Calculated properties

Formula & Case & Functional & Remark & Average H–Si ICOHP of added H bonded to 1 Si [eV] & Mean H-Si bond order (ICOBI) for added H bonded to 1 Si \\
\hline
Si(111)-(2×2) adatom/rest-atom model + 3.9 HF/nm² (adsorbed on the bare surface) & 1.53 nm² cell & r2SCAN+rVV10 & a rebuilt layer, which a real surface needn't reach; from a provisional projection & -6.01 & 0.94 \\